Calculated properties

Q: What does DFT (PBEsol) give for Co5AlCu [I4mm]?
A: The lattice parameter along the a axis is 2.557 Å, the lattice constant c is 23.25 Å, the ρ_calc is 8.417 g/cc, the nearest-neighbor distance averaged over all atoms is 2.426 Å, the minimum first-shell distance around Al is 2.460 Å and the longest Al–X distance (X = first-shell neighbor) is 2.557 Å.

Task: estimate the r2SCAN+rVV10 result for Ge2H12B2N2 [P21/c].
Answer: lattice parameter along the a axis 4.463 Å, b-axis length 7.596 Å, lattice constant c 10.85 Å, ρ_calc 2.030 g/cc, nearest-neighbor distance averaged over all atoms 1.256 Å and angle between the a and c axes of the conventional cell 113.0 degrees

Q: What does r2SCAN meta-GGA give for Fe2CoNiB4 [Pm] (Pm ordered phase)?
A: The lattice parameter along the a axis is 2.889 Å, the b-axis length is 5.945 Å, the lattice constant c is 3.925 Å, the ρ_calc is 7.219 g/cc and the nearest-neighbor distance averaged over all atoms is 1.956 Å.

Experiment gives ScB12 (UB12 type, Fm-3m) at ambient pressure a = 7.422 Å (X-ray powder diffraction). Experiment gives ScB12 (cubic, Fm-3m) at ambient pressure a density of 2.836 g/cm³ (X-ray density).
Q: What does r2SCAN meta-GGA give for ScB12 [Fm-3m] (under 6 GPa pressure)?
A: The lattice parameter along the a axis is 7.340 Å, the ρ_calc is 2.934 g/cc, the nearest-neighbor distance averaged over all atoms is 1.755 Å, the minimum first-shell distance around Sc is 2.727 Å, the longest Sc–X distance (X = first-shell neighbor) is 2.727 Å and the volumetric strain is -2.527 %.

When unstrained Cu3As2O8 (monoclinic, P21/c) is measured, the density is 5.16 g/cm³.
Task: estimate the HSE06 hybrid DFT result for Cu3As2O8 [P-1] (under uniaxial strain of -2.25% in the [100] direction) (remark: not the ground state).
Answer: lattice parameter along the a axis 4.959 Å, b-axis length 5.648 Å, lattice constant c 6.398 Å, ρ_calc 4.914 g/cc, nearest-neighbor distance averaged over all atoms 1.735 Å and minimum first-shell distance around As 1.655 Å

Q: What does HSE06 hybrid DFT give for Ag5F4I [I4/m]?
A: The lattice parameter along the a axis is 8.098 Å, the lattice constant c is 5.495 Å, the ρ_calc is 6.840 g/cc, the nearest-neighbor distance averaged over all atoms is 2.362 Å, the minimum first-shell distance around I is 2.747 Å and the longest I–X distance (X = first-shell neighbor) is 2.815 Å.

Q: What does HSE06 hybrid DFT give for ordered AlP0.4As0.2Sb0.4 [R3m] (R3m ordering, 14% unlike pairs)?
A: The lattice parameter along the a axis is 4.090 Å, the lattice constant c is 50.30 Å, the ρ_calc is 3.522 g/cc and the nearest-neighbor distance averaged over all atoms is 2.464 Å.

Q: What does r2SCAN+D3(BJ) give for C18H14O2S2 [P-1] (under 1 GPa pressure)?
A: The lattice parameter along the a axis is 3.689 Å, the b-axis length is 9.680 Å, the lattice constant c is 10.39 Å, the ρ_calc is 1.577 g/cc, the nearest-neighbor distance averaged over all atoms is 1.165 Å and the minimum first-shell distance around S is 1.722 Å.

In experiments on unstrained BaSiO3 (orthorhombic, P212121), the density is 4.399 g/cm³ (298 K).
Q: What does HSE06 hybrid DFT give for BaSiO3 [R-3m] (-1.5% biaxial strain in the (0001) plane)?
A: The lattice parameter along the a axis is 5.452 Å, the lattice constant c is 20.00 Å, the ρ_calc is 6.197 g/cc, the nearest-neighbor distance averaged over all atoms is 1.990 Å, the minimum first-shell distance around O is 1.783 Å and the longest O–X distance (X = first-shell neighbor) is 1.835 Å.

Q: What does r2SCAN meta-GGA give for ordered In0.875Ga0.125P0.25As0.75 [Pmm2]?
A: The lattice parameter along the a axis is 4.242 Å, the b-axis length is 8.488 Å, the lattice constant c is 12.02 Å, the ρ_calc is 5.314 g/cc and the nearest-neighbor distance averaged over all atoms is 2.558 Å.

Q: What does r2SCAN meta-GGA give for IrIn2 [Fddd] (+1.5% (001) biaxial strain)?
A: The lattice parameter along the a axis is 5.440 Å, the b-axis length is 10.04 Å, the lattice constant c is 17.86 Å, the ρ_calc is 11.49 g/cc, the nearest-neighbor distance averaged over all atoms is 2.749 Å and the minimum first-shell distance around In is 2.708 Å.

Task: estimate the r2SCAN meta-GGA result for LiHg2InSe2S2 [P-4].
Answer: lattice parameter along the a axis 5.914 Å, lattice constant c 11.89 Å, ρ_calc 5.951 g/cc, nearest-neighbor distance averaged over all atoms 2.509 Å, minimum first-shell distance around In 2.491 Å and longest In–X distance (X = first-shell neighbor) 2.590 Å